DFT results

Ga2Hf6Pd [#189], (10-10) face, 6.7 Å film by r²SCAN+SOC (remark: doubtful: it includes the strain energy of another functional's geometry) -> surface energy σ 2.09 J m⁻²
BaLa2Pt [#166], (11-20) face, 8.4 Å film by r2SCAN -> surface energy σ 0.70 J m⁻²
ordered Ga0.6Al0.4As0.4Sb0.6 [#119], (100) face, 8.4 Å film by PBEsol+D3(BJ) (remark: doubtful: it includes the strain energy of another functional's geometry) -> surface energy σ 0.89 J m⁻²
AgBr3Mn [#12], (110) face, 11.5 Å film by PBEsol -> surface energy σ 0.14 J m⁻²
Pu [#70], (010) face, 9.7 Å film by r²SCAN+SOC (remark: doubtful: it includes the strain energy of another functional's geometry) -> surface energy σ 1.92 J m⁻²
CCuNb2S2 [#156], (11-20) face, 6.6 Å film by LDA (remark: doubtful: it includes the strain energy of another functional's geometry) -> surface energy σ 1.78 J m⁻²
Ag2CaGa [#166], (10-10) face, 3.9 Å film by LDA (remark: doubtful: it includes the strain energy of another functional's geometry) -> surface energy σ 1.08 J m⁻²
Pt3Ag2 [P-3m1], (10-11) surface, 9.4 Å film by r2SCAN -> surface energy σ 1.58 J m⁻²
Cs2InBiI6 [R-3], (10-10) surface, 7.7 Å film by PBEsol -> surface energy σ 0.13 J m⁻²
Ag3Y4Zn [#123], (110) face, 10.1 Å film by HISS (remark: doubtful: it includes the strain energy of another functional's geometry) -> surface energy σ 1.11 J m⁻²
SiTi2 [#194], (10-10) face, 15.2 Å film by r²SCAN+rVV10 -> surface energy σ 2.72 J m⁻²
AlCu11 [#189], (10-10) face, 3.8 Å film by r2SCAN -> surface energy σ 1.82 J m⁻²
CoNiSi2Ti2 [#26], (010) face, 13.8 Å film by HSE06 (remark: doubtful: it includes the strain energy of another functional's geometry) -> surface energy σ 2.79 J m⁻²
CuHfNi2 [#139], (100) face, 7.5 Å film by HISS+SOC (remark: doubtful: it includes the strain energy of another functional's geometry) -> surface energy σ 2.29 J m⁻²
C2GeNb4Sb [#187], (11-20) face, 6.5 Å film by vdW-DF2 (remark: doubtful: it includes the strain energy of another functional's geometry) -> surface energy σ 1.55 J m⁻²
Au3AgIn5 [I-4m2], (100) surface, 9.2 Å film by vdW-DF3-opt2 (remark: doubtful: it includes the strain energy of another functional's geometry) -> surface energy σ 0.72 J m⁻²